Computed values

According to DFT-r2SCAN, the intrinsic Frank partial in cubic GaAs [F-43m, no. 216] (Burgers vector 1/3⟨111⟩, line along ⟨110⟩, fault plane (111), core structure: 5/7 ring, with every atom fourfold, dipole array with cores 17 Å apart) (remark: this method missed its lab check; the cell has little or no gap, so it may not be converged) has a mean dislocation core energy difference from the lowest r2SCAN structure, averaged over As and Ga cores of 0.202 eV/Å. According to DFT-r2SCAN, the c-type threading dislocation in hexagonal GaN [P63mc, no. 186] (Burgers vector [0001], line along [0001], core structure: double 6 ring, with bonds between like atoms, dipole array with cores 19 Å apart) (remark: this method missed its lab check) has an excess core energy per unit length over the most stable r2SCAN core structure of 0.021 eV/Å. At the HSE06 on r²SCAN geometries level, the screw-oriented perfect dislocation in cubic InAs [F-43m, no. 216] (Burgers vector 1/2⟨110⟩, line along ⟨110⟩, core structure: glide set, reconstructed with a double period, dipole array with cores 21 Å apart) (remark: the same calculation in r2SCAN missed its lab check; the lowest core is split in two, so its energy depends on the cell) shows an excess core energy per unit length over the most stable r2SCAN core structure of 0.024 eV/Å. At the HSE06 on r²SCAN geometries level, the perfect basal screw dislocation in InN [P63mc] (Burgers vector 1/3⟨11-20⟩, line along ⟨11-20⟩, core structure: glide set, reconstructed with a double period, dipole array with cores 17 Å apart) (remark: the same calculation in r2SCAN missed its lab check) shows an excess core energy per unit length over the most stable r2SCAN core structure of 0.130 eV/Å.